[r²SCAN + spin-orbit coupling] orthorhombic Al2S3 (dialuminum trisulfide) (No. 36): r2SCAN gap with SOC = 3.11 eV [measured: Al2S3 (wurtzite): band gap 4.1 eV (298 K)]